Computed values

compound; space group; theory; formation energy [eV/atom]
YBi2SbTe6; C2/m, #12; r2SCAN+rVV10; -0.57